Calculated properties

(11-20) CuPt-type AlInP2 surface, 8.0 Å thick film / PBE+D3(BJ) / IP: 5.54 eV
Ba2SbI in P3m1, neutral Sb antisite on the I site, 36 atoms per supercell, pure elements as reference / MACE-MPA-0 (machine-learned potential) / defect formation energy: 2.60 eV